{"compound": "NaSbS3", "space_group": "Cmc21", "method": "HSE06+D3(BJ)", "formation energy [eV per atom]": -0.5}
{"compound": "cesium scandium manganese chloride CsScMnCl6", "space_group": "P312, No. 149", "method": "hybrid DFT (HSE06)", "density [g/cm^3]": 2.500, "average nearest-neighbour interatomic distance [Å]": 2.617, "a-axis length [Å]": 6.617, "unit-cell parameter c [Å]": 7.805, "avg. NN distance at the Cs site (6 neighbors) [Å]": 3.509}
{"compound": "magnesium mercury zinc selenide Mg2Hg2ZnSe5", "space_group": "R3m, No. 160", "method": "DFT-PBEsol", "VRH shear modulus G [GPa]": 15.71, "aggregate Young's modulus Y (VRH) [GPa]": 42.75, "elastic stiffness constant C11 [GPa]": 77.58, "elastic stiffness constant C12 [GPa]": 41.01, "elastic stiffness constant C13 [GPa]": 35.53}
{"compound": "intermetallic Ta3Mo2Rh", "space_group": "P4/mmm, No. 123", "method": "r2SCAN+SOC", "near-Fermi-level density of states (DOS, window half-width ≈ 0.4 eV) [states/eV per atom]": 0.604}